First-principles data

compound; space group; case; method; remark; result
Sn₂Ge₃Si; Cm; -; r2SCAN; -; bulk modulus 62 GPa
MgPd₂Cu; I4/mmm; Cd incorporated on the Pd sublattice (Cd_Pd) (site 1 of 2), on 1 of 16 sublattice sites; BEEF-vdW; doubtful: it includes the strain energy of another functional's geometry; substitution energy 0.90 eV
Co₁₀Ni₃Pt₃; Imm2; -; PBEsol; -; formation energy -0.02 eV/atom
ordered Zr₀.₅Ti₀.₅Si₂(010) surface; P1̄; 5.0 Å slab; HSE06; -; calculated band gap 0.00 eV
Ca₃Pt₂Au(100) surface; Cmmm; 7.4 Å slab; PBEsol; -; work function 3.12 eV
MnFe₂Ni₃(100) surface; C2/m; 7.4 Å slab; r²SCAN+rVV10; -; calculated band gap 0.00 eV
MoRuRhCo; Pm; neutral Co antisite on the Mo site (Co_Mo) (site 1 of 2), 32 atoms per supercell, pure elements as reference; HSE06; doubtful: it includes the strain energy of another functional's geometry; formation energy -5.42 eV
MnFeSn₄(100) surface; I422; 9.7 Å slab; PBEsol+DMFT; -; "largest lasting moment of a d shell in the paramagnet 3.201 μB; largest instantaneous moment of a d shell 3.404 μB"
tetragonal Pt₂Si; -; Rh incorporated on the Si sublattice (Rh_Si), on 1 of 8 sublattice sites; HSEsol; -; density of states within about 0.4 eV of the Fermi level 0.355 states/eV per atom
CsPbIBr2; Cmc21; -; PET-OMAD-S (machine-learned potential); -; "shear modulus (Hill average) 5.31 GPa; Young's modulus (Hill average) 14.24 GPa; highest zone-centre vibration of the computed cell 136.0 cm⁻¹; energy of mixing from CsPbI3 and CsPbBr3 in the Cmcm structure 3.104 meV/atom; Poisson's ratio (Hill average) 0.340; longitudinal speed of sound in a polycrystal 2.045 km/s"
NaZn₇O₈; P4̄m2; dopants far apart; CHGNet 0.3.0 (machine-learned potential); -; interaction energy of the pair (negative for attraction) 0.694 eV
Mg5Rh4Ga2; P-1; (001) surface, 22.4 Å film; LDA; doubtful: it includes the strain energy of another functional's geometry; surface energy 1.92 J/m2
HfZrW₂C₄; C2/m; neutral vacancy on the Hf sublattice (V_Hf), 32 atoms per supercell, pure elements as reference; PET-MAD-S 1.6 (machine-learned potential); -; formation energy 4.42 eV
AgIn₂; Fm3̄m; -; SOGGA; doubtful; density of states within about 0.4 eV of the Fermi level 0.348 states/eV per atom
Al₂CO; R3̄m; Ge incorporated on the Al sublattice (Ge_Al) (next to 6 C), on 1 of 16 sublattice sites; PBEsol; -; substitution energy 3.49 eV
Sb6Se4Te5; P-1; neutral H interstitial, 30-atom cell, from the pure elements; r²SCAN+D3(BJ); -; formation energy 0.99 eV